Calculated properties

splitting of SiH3CH3* into CH3* and SiH3* on the silicon-terminated (110) face of Mo3Si already carrying 7.4 adsorbed bromine atoms per square nanometer, lateral cell area: 1.35 nm²
functional: harmonic transition-state theory on RPBE//rev-vdW-DF2
remark: the reactant is unbound in this method, so this means little
log10 of the rate constant of the forward reaction in s⁻¹ at 200 °C: -16.1
log10 of the rate constant of the forward reaction in s⁻¹ at 300 °C: -11.6
log10 of the rate constant of the forward reaction in s⁻¹ at 400 °C: -8.4

4H-SiC (space group P6₃mc) in which O replaces 6.25% of the C atoms (3.0×10²¹ cm⁻³), neutral dopants in a periodic cell, on a hexagonal site adjacent to 4 Si, pure-host r2SCAN lattice, site symmetry m, spin-orbit coupling excluded
functional: HSE06 on r2SCAN geometries
remark: not checked against measurements; the structure may be peculiar to so small a cell; another form is close in energy, and other methods may prefer it
valence-band shift ΔEv relative to the undoped crystal, aligned at the host cores: -0.197 eV
unfolded spectral weight of the valence band maximum: 82 %
oxygen character of the valence band edge: 0.9 %

polar orthorhombic (Pca21) HfO2 with Cr on 12.5% of the cation sites and compensating vacancies on 3.12% of the O sites, stress-free, one quasi-random Hf28Cr4O62 cell, lowest unconstrained path found for polarization reversal in 32 formula units
functional: r2SCAN+rVV10
remark: not checked against measurements; may not be the barrier out of the starting state; the saddle is unconfirmed; may be too low
polarization switching barrier: 58.9 meV per formula unit

hydroxylated monoclinic HfO2(-111), with 2.3 terminal OH and 2.3 bridging OH per nm², band of the Hf-O stretch of OH bonded to two Hf (mixed with the bend of OH bonded to two Hf; one mode per cell) at the reacting site after the step (O)2HfCl2* + H2O → (O)2HfCl(OH)* + HCl (earlier: HfCl4 binds at O-H and loses Cl as HCl, then the grafted group loses Cl as HCl to another O-H), 1.3 nm² cell
functional: PBEsol
remark: not checked against measurements; the product may have lower forms
integrated IR absorption intensity per cell, polarised along the surface normal: 13 km/mol